Computed values

- zinc-blende cadmium sulfide, interstitial As atom (As_i): r²SCAN with HSE06 band edges (remark: a lower state may be missing; the guest may have taken a host atom's site; an unsure finite-size correction; a charge may not be stable) transition level above valence band (+3/+2) 0.64 eV, transition level below conduction band (+3/+2) 1.46 eV
- 3C-SiC (F-43m), F on C's site, in its lowest form at each charge: DFT-r2SCAN (remark: not checked against measurements) transition level above valence band (+3/+2) 0.67 eV, pressure coefficient of the transition level's height above the valence band (+3/+2) 3 meV/GPa, pressure coefficient of the transition level's depth below the conduction band (+3/+2) -6 meV/GPa
- monoclinic HfO2 (P21/c), Co on Hf's site, net spin 2 μB at charge +1 and 3 μB at charge 0, in a metastable form at charge 0: DFT-HSE06 (remark: the same atoms are lower as another defect; the spin is unsure; a lower electronic state was found) transition level above valence band (+1/0) 0.76 eV, transition level below conduction band (+1/0) 4.96 eV
- cubic yttrium oxide (Ia-3, No. 206), interstitial C atom (C_i): DFT-HSE06 (remark: a lower state may be missing; a charge may not be stable; the host's gap may be too narrow; this method missed its lab check) transition level above valence band (+1/0) 3.56 eV, transition level below conduction band (+1/0) 2.10 eV, transition level above valence band (0/-1) 3.63 eV, transition level below conduction band (0/-1) 2.03 eV
- wurtzite AlN (P63mc), interstitial W: r²SCAN with HSE06 band edges (remark: a lower state may be missing; spin-orbit coupling matters here, and is left out; less sure for a partly filled d or f shell; the host's gap may be too narrow) transition level above valence band (+1/0) 3.91 eV, transition level below conduction band (+1/0) 1.69 eV
- alpha-alumina, Al-site Fe (FeAl), total magnetic moment 2 μB for q = +1 and 3 μB for q = 0, metastable configuration at q = 0: DFT-r2SCAN (remark: a lower electronic state was found; this method missed its lab check) transition level above valence band (+1/0) 1.97 eV, transition level below conduction band (+1/0) 5.18 eV
- silicon, interstitial Zr atom (Zr_i), M_tot = 2 μ_B at q = +2, M_tot = 3 μ_B at q = +1: HISS (remark: the spin is unsure; this method missed its lab check) transition level above valence band (+2/+1) 0.45 eV, transition level below conduction band (+2/+1) 0.96 eV [observed: Si (Fd-3m): defect level above the valence band = 0.32 eV (for Zr, double donor, interstitial, activation energy), defect level above the valence band = 0.32 eV (single crystal, for Zr, double donor, interstitial Zr, DLTS)]
- bromellite (beryllium oxide), Be vacancy defect (VBe), lowest-energy configuration for each charge state: HSEsol (remark: not checked against measurements) transition level above valence band (-1/-2) 2.38 eV, pressure coefficient of the transition level's height above the valence band (-1/-2) 12 meV/GPa, pressure coefficient of the transition level's depth below the conduction band (-1/-2) 37 meV/GPa
- C (Fd-3m), Ba on C's site: DFT-HSE06 (remark: not converged with the cell's size; the host's gap may be too narrow) transition level above valence band (+2/+1) 1.28 eV, transition level below conduction band (+2/+1) 4.02 eV, transition level above valence band (+1/0) 1.71 eV, transition level below conduction band (+1/0) 3.59 eV, transition level above valence band (0/-1) 3.59 eV, transition level below conduction band (0/-1) 1.71 eV
- tetragonal barium titanate, interstitial Mo atom (Mo_i): DD-RSH-CAM (remark: the perfect host is probably unstable at 0 K; a lower state may be missing; less sure for a partly filled d or f shell; an unsure finite-size correction; this method missed its lab check) transition level above valence band (+6/+5) 1.87 eV, transition level below conduction band (+6/+5) 2.49 eV
- monoclinic ZrO2 (P21/c), N on O's site next to interstitial H, in its lowest form at each charge: DD-r²SCAN (remark: not checked against measurements) transition level above valence band (+2/0) 2.03 eV, pressure coefficient of the transition level's height above the valence band (+2/0) -7 meV/GPa, pressure coefficient of the transition level's depth below the conduction band (+2/0) 9 meV/GPa
- oxygen interstitial (O_i) in a-In-Ga-Zn-O with In:Ga:Zn = 1:2:1, site that forms a peroxide in charge state 0, with one O bonded to Zn at 2.03 Å and In at 2.17 Å and the other to In at 2.18, 2.25 and 2.52 Å: DFT-HSE06 (remark: a learned potential made the glass; not checked against measurements, and a related check on crystals missed; one site in one model) transition level above valence band (0/-2) 1.30 eV
- α-quartz GeO2 (P3121), Mg on Ge's site: DD-RSH-CAM (remark: the carriers may be the host's own; a charge may not be stable; the host's gap may be too wide) transition level above valence band (+4/+3) 2.06 eV, transition level below conduction band (+4/+3) 6.61 eV
- β-silicon nitride (P6_3/m, No. 176), Si-site Re (ReSi), total magnetic moment 0 μB for q = -1 and 1 μB for q = -2, metastable configuration at q = -1: DFT-HSE06 (remark: one charge is never the lowest (negative U)) transition level above valence band (-1/-2) 2.62 eV, transition level below conduction band (-1/-2) 3.15 eV
- Y-for-Mo substitution in a freestanding 2H-phase MoSe2 monolayer: DFT-HSE06 (remark: such values missed their lab check) transition level above valence band (-1/-2) 1.75 eV, transition level below conduction band (-1/-2) 0.23 eV, transition level relative to the vacuum level (-1/-2) -3.97 eV
- cubic Dy2O3, B at the Dy position, Wyckoff 8a site, 6-fold coordinated by O, mean neighbour distance 2.28 Å: DFT-HSE06 (remark: the host's gap may be too narrow; 4f levels left out) transition level above valence band (+1/0) 0.96 eV, transition level below conduction band (+1/0) 4.51 eV, transition level above valence band (0/-1) 5.06 eV, transition level below conduction band (0/-1) 0.41 eV
- O at an interstitial site in amorphous In-Ga oxide (In:Ga = 1:5 at. ratio), at a site where it rests at charge 0 as a peroxide ion, with O bonded to Ga at 1.88 Å, Ga at 1.96 Å, and O bonded to Ga at 1.87 Å: DFT-r2SCAN (remark: a learned potential made the glass; not checked against measurements, and a related check on crystals missed; one site in one model) transition level above valence band (0/-2) 0.63 eV
- sinoite (disilicon dinitride oxide), interstitial W atom (W_i): r²SCAN with HSE06 band edges (remark: a lower state may be missing; spin-orbit coupling matters here, and is left out; less sure for a partly filled d or f shell; a charge may not be stable; the host's gap may be too narrow) transition level above valence band (+1/0) 3.13 eV, transition level below conduction band (+1/0) 3.48 eV
- fluorine atom replacing selenium in a free-standing 1T-ZrSe2 monolayer: r²SCAN+rVV10 (remark: a shallow level, mostly set by the cell's size; depends on the cell's size; such values missed their lab check) transition level above valence band (+1/0) 0.70 eV, transition level below conduction band (+1/0) 0.14 eV, transition level relative to the vacuum level (+1/0) -5.29 eV
- an extra Al atom in amorphous sp²-bonded BN, mean over cells' lowest sites: HSE06 on r²SCAN geometries (remark: not checked against measurements; the glass is a bond-switching model; a charge between them is left out, as it didn't stay on the guest; inside a band) transition level above valence band (+3/+1) -0.11 eV
- Mg_Si defect in a free-standing MoSi2N4 monolayer: dielectric-dependent range-separated hybrid r²SCAN (remark: an unsure charge correction; such values missed their lab check) transition level above valence band (-1/-2) 1.58 eV, transition level below conduction band (-1/-2) 1.27 eV, transition level relative to the vacuum level (-1/-2) -4.45 eV
- P adsorbed on free-standing single-layer 2H-WSe2: r²SCAN+rVV10 (remark: the same atoms are lower as another defect; such values missed their lab check) transition level above valence band (+1/0) 0.05 eV, transition level below conduction band (+1/0) 1.66 eV, transition level relative to the vacuum level (+1/0) -5.30 eV, transition level above valence band (0/-1) 1.48 eV, transition level below conduction band (0/-1) 0.22 eV, transition level relative to the vacuum level (0/-1) -3.86 eV
- oxygen vacancy in free-standing single-layer SnO: DFT-HSE06 (remark: an unsure charge correction; such values missed their lab check) transition level above valence band (+2/+1) 1.36 eV, transition level below conduction band (+2/+1) 2.63 eV, transition level relative to the vacuum level (+2/+1) -4.74 eV
- rutile (titanium dioxide), interstitial Cl atom (Cl_i): DFT-HSE06 (remark: a lower state may be missing; the guest may have taken a host atom's site; the host's gap is unsure; this method missed its lab check) transition level above valence band (+1/-1) 1.94 eV, transition level below conduction band (+1/-1) 1.47 eV